{"compound": "Ca3InPd4", "space_group": "Im-3m", "method": "DFT (PBEsol)", "formation enthalpy [eV/atom]": -0.62}
{"compound": "ZrTi3N2 (zirconium titanium nitride)", "space_group": "Amm2", "method": "DFT (r2SCAN)", "density [g/cc]": 5.497, "mean NN distance [angstrom]": 2.108, "cell length a [angstrom]": 3.097, "unit-cell parameter b [angstrom]": 6.997, "c [angstrom]": 7.329, "mean separation ⟨d⟩ between zirconium and its 3 closest neighbors [angstrom]": 2.244}
{"compound": "Ag2GeTe3", "space_group": "Imm2", "method": "DFT (PBEsol)", "formation enthalpy [eV/atom]": -0.02}
{"compound": "HfO2", "space_group": "P42/nmc", "system": "+2% uniaxial strain along [110]", "experiment": "unstrained HfO2 (phase not stated): refractive index = 1.95 (infrared)", "method": "HSE06+BSE", "refractive index at λ = 589 nm from the Bethe–Salpeter equation": 2.251}
{"compound": "CsScS2", "space_group": "P63/mmc", "system": "at 6 GPa", "method": "DD-r²SCANH", "calculated direct gap Eg,dir [eV]": 4.072}
{"compound": "Ba10SrLa", "space_group": "I4/mmm", "method": "DFT (r2SCAN)", "elastic stiffness coefficient c33 [GPa]": 12.61, "elastic stiffness coefficient c44 [GPa]": 10.22, "Hill-averaged Poisson ratio": 0.221, "polycrystalline longitudinal elastic wave velocity vl [km/s]": 2.230, "transverse elastic wave velocity in the polycrystal [km/s]": 1.335, "ΘD (elastic) [K]": 111.8}
{"compound": "Ti2S (titanium sulfide)", "space_group": "P-3m1", "system": "lattice parameters set to Zr2S values", "method": "DFT (r2SCAN)", "mean NN distance [angstrom]": 2.604, "mean Ti-site bond distance (CN = 3) [angstrom]": 2.604}
{"compound": "W-Nb compound W4Nb3", "space_group": "I4/mmm", "method": "optB88-vdW", "cell volume per atom [Å³/atom]": 16.8}
{"compound": "rhombohedral NbKO3", "space_group": "R3m", "system": "+3% [11-20]/[1-100] shear strain", "method": "r²SCANh", "calculated direct gap Eg,dir [eV]": 4.329, "elastic strain energy [meV/atom]": 2.652, "σ_shear [GPa]": 2.313}
{"compound": "IrAsS", "space_group": "P213", "system": "lattice parameters set to IrSbS values", "method": "DFT (r2SCAN)", "remark": "without LO-TO splitting", "maximum zone-center phonon frequency (no LO-TO splitting) [1/cm]": 327}
{"compound": "MgCd2ZnTe4 (magnesium cadmium zinc telluride)", "space_group": "I-4", "method": "DFT (r2SCAN)", "formation enthalpy [eV/atom]": -0.68}
{"compound": "Ga2CuAsS2", "space_group": "I-4m2", "system": "-1% [100] uniaxial strain", "method": "DFT (PBEsol)", "remark": "without LO-TO splitting", "maximum zone-center phonon frequency (no LO-TO splitting) [1/cm]": 347}
{"compound": "alpha-SnSe", "space_group": "Pnma", "system": "+0.8% uniaxial strain along [100]", "method": "DFT (LDA)", "elastic strain energy [meV/atom]": 0.299, "uniaxial stress (tension positive) [GPa]": 0.459}
{"compound": "BaAgAuF6 (barium silver gold fluoride)", "space_group": "C2", "system": "+6.75% [001]/[010] shear strain", "method": "revPBE0", "calculated direct gap Eg,dir [eV]": 3.403, "elastic strain energy [meV/atom]": -2.255, "σ_shear [GPa]": -0.392}
{"compound": "Lu3InN (lutetium indium nitride)", "space_group": "Pm-3m", "system": "lattice parameters set to Sc3InN values", "method": "DFT (PBEsol)", "electronic density of states near the Fermi level (within about 0.2 eV) [states/eV per atom]": 0.296, "polarization-averaged intraband plasma energy [eV]": 3.752, "orientationally averaged ρλ figure of merit [10⁻¹⁶ Ω m²]": 19.35}
{"compound": "Sc2PbTiO6 (scandium lead titanium oxide)", "space_group": "R3", "system": "under biaxial strain of +1.2% in the (0001) plane", "method": "DFT (r2SCAN)", "remark": "without LO-TO splitting", "maximum zone-center phonon frequency (no LO-TO splitting) [1/cm]": 669}